First-principles data

compound, symmetry, case, functional, energy relative to the unstrained cell [meV/atom], "mean in-plane stress, positive in tension [GPa]"
WHf4C5, R-3m, +1% biaxial strain in the (0001) plane, MACE-MPA-0 (machine-learned potential), 4.473, 5.870